According to HSE06, the lithium titanium nitride Li₂TiN₂ in Pmma has a calculated direct gap Eg^dir of 2.81 eV and a volumetric mass density of 2.84 g/cc.